Simulation summary

[r2SCAN meta-GGA] Ag at the Cu Σ11 (332) symmetric tilt GB with [1-10] tilt axis (fcc), on the most open Cu site of the GB, 1 solute/1.20 nm² (remark: this method missed its lab check): segregation energy from a substitutional site in bulk Cu (negative if bound) = -0.47 eV
[r2SCAN meta-GGA] amorphous Ga2O3, 13 non-hydroxyl O atoms (those within 4 Å of the defect) at interstitial H (charge -1; as a hydroxyl; nearest metals Ga at 2.6 Å, Ga at 2.6 Å, Ga at 2.8 Å, Ga at 2.9 Å and Ga at 3.1 Å) (remark: not checked against measurements; a learned potential made the glass; metals trap two of the electrons, and in HSE06 such forms are almost never as stable as charge +1; includes a lasting rearrangement of the glass; without the cell's charged background, about 0.2 eV higher per unit of positive charge): mean initial-state O 1s binding-energy shift (relative to the same atoms without the defect) = 0.04 eV
[PBE0-D3(BJ)] gas-phase reaction TiI4 + H2 → TiHI3 + HI (remark: not checked against measurements; the saddle lies below the separated products): activation enthalpy at 298 K (one step, from separated reactants) = 155.8 kJ/mol, activation entropy at 298 K and 1 bar (one step, from separated reactants) = -97 J/(mol K)
[HSE06 hybrid DFT] bixbyite indium oxide, Co-on-In substitution, energetically preferred configuration in each charge state (remark: the supercell may bias an open shell's anisotropy; its two charges lie on unlike sites or axes; not checked against measurements): transition level above the valence band top at a hydrostatic volume change of -1.5% (0/-1) = 2.146 eV, transition level above the valence band top at a hydrostatic volume change of +1.5% (0/-1) = 2.003 eV, transition level above the valence band top at -2% biaxial strain in the (001) plane in the most favourable orientation (0/-1) = 2.150 eV, transition level above the valence band top at +2% biaxial strain in the (001) plane in the most favourable orientation (0/-1) = 1.959 eV, transition level above the valence band top at -1% strain under uniaxial stress along [110] in the most favourable orientation (0/-1) = 2.096 eV, transition level above the valence band top at +1% strain under uniaxial stress along [110] in the most favourable orientation (0/-1) = 2.064 eV
[HSE06 on r2SCAN geometries] a-InGaZnO4, In atom (neighbours O at 2.06, 2.09, 2.11 and 2.17 Å; nearest metal Zn at 2.98 Å; 2.07 Å from the defect) at an O vacancy (charge +1; the missing O was bonded to 3 In and 1 Ga; nearest metals In at 2.1 Å, In at 2.2 Å, In at 2.3 Å, Ga at 2.3 Å and Ga at 3.3 Å) (remark: a learned potential made the glass; it may ionize in a larger cell; this form is never the stable one in HSE06): net s spin on the atom (in its PAW sphere) = 0.032 electrons, net p spin on the atom (in its PAW sphere) = 0.025 electrons, net d spin on the atom (in its PAW sphere) = 0.010 electrons
[r2SCAN+rVV10 with PBEsol's Born charges and ε∞] perovskite phase of LaScO3, (111) epilayer, in-plane strain -2%, space group P21/c, pseudocubic a ≤ b ≤ c, monodomain, strain clamped, T = 0 K (remark: not checked against measurements): mean static permittivity = 27.2, static permittivity normal to the film = 28.3, static permittivity along a = 26.6, static permittivity along b = 27.6, static permittivity along c = 27.6
[CCSD(T)//ωB97X-D3(BJ)] oxidative addition reaction MoCl4 + SiH4 → MoH(SiH3)Cl4 in the gas phase (remark: the same calculation in ωB97M-V missed its lab check on transition metals' reaction enthalpies; a species has a lower, rearranged form): reaction enthalpy at 298 K = 108.8 kJ/mol
[HSE06 hybrid DFT] W vacancy in a stack of amorphous SiO2 between W(110) electrodes with 1.8 more O per nm², interface 1, first electrode layer from the oxide, 2 oxygen and 8 tungsten neighbours, N = 8.8×10¹³ cm⁻² (remark: one site in one model; a hybrid's energy for a metal is a doubtful reference; not checked against measurements): formation energy at the electrode's Fermi level (against bcc W) = 1.40 eV
[r2SCAN ΔSCF on r2SCAN+rVV10 geometries] hydroxylated m-HfO2(-111) slab with 2.3 singly coordinated and 2.3 bridge-bonded OH groups per nm² of surface, surface Hf atom (bonded to 6 O, and to N of the adsorbate; 1.5 Å below the adsorbate-free surface's top heavy atom) beside intact adsorbed SiMe3(NMe2), 0.76 nm⁻² coverage (remark: its lab check passed, but had no case like this; less sure for a transition metal in a compound): core-level Hf 4f7/2 binding-energy shift (relative to the substrate's own line) = 0.21 eV, initial-state part of the Hf 4f7/2 shift (relative to the substrate's own line) = 0.20 eV, final-state (screening) part of the Hf 4f7/2 shift (relative to the substrate's own line) = 0.01 eV
[HSE06 hybrid DFT] amorphous indium gallium zinc oxide (In:Ga:Zn = 2:3:1 in atomic ratio) with interstitial oxygen, at a site where it rests at charge 0 as a peroxide ion, with O bonded to Ga at 1.94 Å, In at 2.25 Å, Ga at 2.29 Å, and O bonded to In at 2.21 Å, In at 2.35 Å, Fermi level at the conduction band minimum, against ½O2 (remark: a learned potential made the glass; not checked against measurements, and a related check on crystals missed; a single hole may be bound too weakly; one site in one model; a lower form of another sort isn't counted): formation energy (charge -1) = 0.67 eV
[ωB97M(2)//PBE0-D3(BJ)] gas-phase reaction Sn(NMe2)(OH)3 → Sn(NMe2)(OH)2 + OH (remark: not checked against measurements): bond dissociation enthalpy at 298 K = 366.2 kJ/mol
[ωB97M-V/C-PCM//B3LYP-D4] the aqueous cleavage of the Si-O bond of Si(OH)2(O⁻)-OSiH3 (a cluster model of SiO2 in an alkali) by acid hydrolysis with H3O⁺, 3 further explicit waters, etchant at 1 mol/L, associative path (remark: this method missed its lab check): Gibbs energy barrier at 25 °C (largest rise from the reactants or any minimum reached first) = 82.8 kJ/mol, log10 of the Eyring rate per bond in s⁻¹ (25 °C, 1 mol/L of etchant) = -1.7
[r2SCAN+rVV10] SiH3(NiPr2) adsorbed on fluorinated monoclinic ZrO2(-111), with 18.0 F per nm², coverage 0.75 per nm², intact (remark: the surface is metastable, as it has a lower form; a bond of the surface opens): shortest bond from adsorbate H to surface Zr = 2.18 Å, largest change in Si-H bond length on adsorption = 0.056 Å, largest change in Si-N bond length on adsorption = -0.027 Å, largest change in C-N bond length on adsorption = 0.010 Å
[transition-state theory on optB88-vdW//r2SCAN+rVV10] beta-Si3N4 (0001) with 6.0 OH and 6.0 NH groups per nm², reaction O-[C4H12NSi]* + MoO2Cl2 → O-MoOCl2(O[C4H12NSi])* at a full inhibitor layer of bis(dimethylamino)dimethylsilane (bound by SiMe2(NMe2)2 + H* → SiC4H12N* + C2H7N; 2.0 per nm²), A = 1.50 nm², P = 10 Pa (remark: not checked against measurements; from a constrained structure, not a true saddle; the slab has a lower form; with estimated vibrations): log10 of the net rate per site in s⁻¹, ignoring competing reactions (250 °C) = -18.2, log10 of the net rate per site in s⁻¹, ignoring competing reactions (400 °C) = -14.5, log10 of the net rate per site in s⁻¹, ignoring competing reactions (550 °C) = -12.2
[r2SCAN meta-GGA] θ-Al2O3 [C2/m], N on O's site next to a vacancy of O, in its lowest form at each charge (remark: not checked against measurements): relaxation volume (charge +1, Fermi level at the valence band top) = 3.3 Å³, relaxation volume (charge +1, Fermi level at the conduction band bottom) = 10.5 Å³, slope of the formation energy with tensile biaxial strain in the (001) plane (charge +1, Fermi level at the valence band top) = 0 meV/%, slope of the formation energy with tensile strain under uniaxial stress along [100] (charge +1, Fermi level at the valence band top) = -3 meV/%
[optB88-vdW//r2SCAN+rVV10] bare (001) face of TiSi2 in the C54 structure (Strukturbericht notation), reaction MoO2Cl2 → MoO2Cl* + Cl* at a full inhibitor layer of butanethiol (bound by BuSH → C4H9S* + H*; 5.1 per nm²), less one molecule per cell,, lateral cell area: 1.57 nm² (remark: not checked against measurements; other bonds change too; the slab has a lower form): reaction energy (from the separated reactants to the adsorbed products) = -2.23 eV
[LAK ΔSCF on r2SCAN geometries] amorphous gallium-zinc oxide (1:2 Ga:Zn), O atom (neighbours Ga at 1.87 Å (which has 4 O), Zn at 1.97 Å (4 O), Zn at 2.00 Å (4 O), Zn at 2.17 Å (4 O)), non-defective cell, melt-quench realization 1 (remark: not checked against measurements; a learned potential made the glass): core-level O 1s binding-energy shift (relative to its element's mean in the defect-free film) = 0.55 eV
[PBEsol on r2SCAN+rVV10 geometries] a shorted capacitor of wurtzite AlN (0001) between TiN(110) electrodes, 8 cation planes thick, rock-salt TiN strained to fit the film, abrupt single-domain model (remark: the same calculation in HSE06 missed its lab check; the electrode is strained by up to 6.0%): electron barrier (interface that the polarization points away from) = 3.05 eV, electron barrier (interface that the polarization points toward) = 1.67 eV, hole barrier (interface that the polarization points away from) = 1.13 eV, hole barrier (interface that the polarization points toward) = 2.51 eV
[DD-PBE0 on HSE06 geometries] quartz (silica) [P3_221], Pt-on-Si substitution, charge 0, spin 1, about C2 symmetry, nucleus: O with 1 Si at 1.62 Å and 1 Pt at 1.87 Å, 1.87 Å from the atom with the most spin, mean of 2 alike: isotropic ¹⁷O hyperfine coupling a = -15.2 MHz, axial ¹⁷O hyperfine coupling b (A∥ = a + 2b) = -18.1 MHz, quadrupole coupling eQVzz/h of ¹⁷O = -6.32 MHz, net spin on the atom (in its Voronoi cell) = 0.214 electrons
[PBE0-D3(BJ)] the gas-phase reaction Cr(acac)3 → Cr(acac)2 + acac, acac: acetylacetonato: Cr-O distance to the leaving ligand in the reactant = 1.967 Å, total Wiberg-Mayer bond order to the leaving ligand = 0.79, Bader charge on the leaving ligand in the reactant = -0.66 e, electronic dissociation energy to unrelaxed fragments = 485 kJ/mol
[LC-ωPBE + transition-state theory with a kT/h prefactor] unsaturated bond on a Si atom bonded to three N atoms, close to the interface of Si3N4 on the polar faces of GaN, 1.0 Å into the amorphous Si3N4 from interface 2, the N face, (000-1), of GaN against Si3N4, total charge 0, reaction: Si• + HF → Si-F + H (remark: one path at one site in one model; the released atom ends up bonded, not free; not checked against measurements): log10 of the zero-point-corrected forward rate per second (at 125 °C) = 9.6, log10 of the zero-point-corrected forward rate per second (at 400 °C) = 11.2
[ωB97M-V/SMD//B3LYP-D4] aqueous cleavage of the Si-O bond of Si(C3H7)(OH)2-OSiH3 (a cluster model of a low-k film or a silane's monolayer) by water (helped by H3PO4), 3 extra explicit H2O, [etchant] = 1 M, associative pathway (remark: this method missed its lab check): gas-phase electronic part of the Gibbs energy barrier at 25 °C = -3.3 kJ/mol, continuum solvation part of the Gibbs energy barrier at 25 °C = 31.4 kJ/mol, zero-point part of the Gibbs energy barrier at 25 °C = 4.7 kJ/mol, thermal enthalpy part of the Gibbs energy barrier at 25 °C = -2.3 kJ/mol, entropic (-TΔS) part of the Gibbs energy barrier at 25 °C = 62.0 kJ/mol
[binary-encounter-Bethe (BEB) theory on Hartree-Fock orbitals with an ωB97M-V threshold] gaseous SnH(OH)3, name: hydridotrihydroxotin (remark: not checked against measurements): total electron-impact ionization cross section at 12 eV = 0.0488 Å², total electron-impact ionization cross section at 15 eV = 0.513 Å², total electron-impact ionization cross section at 20 eV = 2.19 Å², total electron-impact ionization cross section at 30 eV = 5.05 Å², total electron-impact ionization cross section at 50 eV = 7.67 Å², total electron-impact ionization cross section at 70 eV = 8.52 Å²
[CCSD(T)//ωB97X-D3(BJ)] gas-phase electron–BBrI collision process yielding the BI⁺ fragment ion, a neutral Br atom and 2 free electrons (remark: not checked against measurements): thermochemical threshold energy at 0 K = 12.04 eV